| Compound | Case | Functional | Remark | Maxwellian electron-impact ionization rate coefficient at Te = 2 eV [m³/s] | Maxwellian electron-impact ionization rate coefficient at Te = 3 eV [m³/s] | Maxwellian electron-impact ionization rate coefficient at Te = 5 eV [m³/s] | Maxwellian electron-impact ionization rate coefficient at Te = 10 eV [m³/s] |
|---|---|---|---|---|---|---|---|
| gaseous TaO2Cl | name: chlorodioxotantalum | binary-encounter-Bethe (BEB) theory on Hartree-Fock orbitals with an ωB97M-V threshold | not checked against measurements; Hartree-Fock's electronic state may differ from DFT's | 1.1e-16 | 1.2e-15 | 9.8e-15 | 5.8e-14 |
| gaseous SiH3(CH2Ph) | name: (benzyl)silane | binary-encounter-Bethe (BEB) theory on Hartree-Fock orbitals with an ωB97M-V threshold | not checked against measurements | 6.4e-16 | 4.5e-15 | 2.7e-14 | 1.4e-13 |
| gaseous AlH2(OSiMe3) | name: dihydrido(trimethylsiloxo)aluminium | binary-encounter-Bethe (BEB) theory on Hartree-Fock orbitals with an ωB97M-V threshold | not checked against measurements | 2.8e-16 | 2.6e-15 | 2e-14 | 1.1e-13 |
| gaseous HfF(NMe2)3 | name: tris(dimethylamido)fluorohafnium | binary-encounter-Bethe (BEB) theory on Hartree-Fock orbitals with an ωB97M-V threshold | not checked against measurements; Hartree-Fock's electronic state may differ from DFT's | 7.7e-16 | 5.4e-15 | 3.3e-14 | 1.8e-13 |
| gaseous RuCl3Br | name: bromotrichlororuthenium | binary-encounter-Bethe (BEB) theory on Hartree-Fock orbitals with an ωB97M-V threshold | not checked against measurements; Hartree-Fock's electronic state may differ from DFT's; a ground state's spin is unsure | 3.9e-16 | 3.3e-15 | 2.2e-14 | 1.2e-13 |
| gaseous Al(NMe3) | name: (trimethylamine)aluminium | binary-encounter-Bethe (BEB) theory on Hartree-Fock orbitals with an ωB97M-V threshold | not checked against measurements | 7.7e-15 | 2.2e-14 | 6.3e-14 | 1.8e-13 |
| gaseous Ni(OMe)2 | name: dimethoxonickel | binary-encounter-Bethe (BEB) theory on Hartree-Fock orbitals with an ωB97M-V threshold | not checked against measurements; its ionization threshold is unsure; Hartree-Fock's electronic state may differ from DFT's | 1.7e-16 | 1.6e-15 | 1.1e-14 | 6.5e-14 |
| gaseous Al(vinyl)Cl | name: chloro(vinyl)aluminium | binary-encounter-Bethe (BEB) theory on Hartree-Fock orbitals with an ωB97M-V threshold | not checked against measurements | 5.9e-16 | 3.6e-15 | 2e-14 | 9e-14 |
| gaseous Zr(NHMe)(OMe)3 | name: trimethoxo(methylamido)zirconium | binary-encounter-Bethe (BEB) theory on Hartree-Fock orbitals with an ωB97M-V threshold | not checked against measurements; Hartree-Fock's electronic state may differ from DFT's | 5.4e-16 | 4e-15 | 2.5e-14 | 1.4e-13 |
| gaseous InH | name: indium monohydride | binary-encounter-Bethe (BEB) theory on Hartree-Fock orbitals with an ωB97M-V threshold | not checked against measurements | 6.6e-16 | 3.4e-15 | 1.5e-14 | 5.3e-14 |
| gaseous InHI | name: hydridoiodoindium | binary-encounter-Bethe (BEB) theory on Hartree-Fock orbitals with an ωB97M-V threshold | not checked against measurements | 7.5e-16 | 4.7e-15 | 2.4e-14 | 9.5e-14 |
| gaseous InCl(PH3) | name: chloro(phosphine)indium | binary-encounter-Bethe (BEB) theory on Hartree-Fock orbitals with an ωB97M-V threshold | not checked against measurements | 5.4e-16 | 3.9e-15 | 2.2e-14 | 1e-13 |
| gaseous SeMe(vinyl) | name: methyl(vinyl)selenium | binary-encounter-Bethe (BEB) theory on Hartree-Fock orbitals with an ωB97M-V threshold | not checked against measurements | 6.4e-16 | 3.9e-15 | 2.1e-14 | 9.3e-14 |
| gaseous POCl3 | name: phosphoryl chloride | binary-encounter-Bethe (BEB) theory on Hartree-Fock orbitals with an ωB97M-V threshold | not checked against measurements | 1.2e-16 | 1.4e-15 | 1.2e-14 | 7.2e-14 |
| gaseous SnCl3(dmae) | name: trichloro(2-dimethylaminoethoxo)tin | binary-encounter-Bethe (BEB) theory on Hartree-Fock orbitals with an ωB97M-V threshold | not checked against measurements | 3.6e-16 | 3.6e-15 | 2.7e-14 | 1.6e-13 |
| gaseous HfCl3(NCO) | name: trichloro(isocyanato)hafnium | binary-encounter-Bethe (BEB) theory on Hartree-Fock orbitals with an ωB97M-V threshold | not checked against measurements; Hartree-Fock's electronic state may differ from DFT's | 1.7e-16 | 2e-15 | 1.6e-14 | 9.8e-14 |